DFT results

| Compound | Space group | Theory | Remark | ω_max(Γ) [cm-1] |
|---|---|---|---|---|
| AlBN₂ | R3m | PET-OMAD-S (machine-learned potential) | without LO-TO splitting | 1022 |
| Nb₃Al₄ | I4/mmm | PET-OMAD-S (machine-learned potential) | without LO-TO splitting | 317 |